Simulation summary

formula	space group	method	remark	formation energy [eV atom⁻¹]
PbS2	Pa-3	r2SCAN meta-GGA	-	-0.40
Zr2Pt2TeS2Se5	Pm	rev-vdW-DF2	-	-0.82
Ir2AlGaO8	Imm2	MACE-MPA-0 (machine-learned potential)	-	-1.56
Y2Ge2O7	P43212	LAK	doubtful: it includes the strain energy of another functional's geometry	-2.90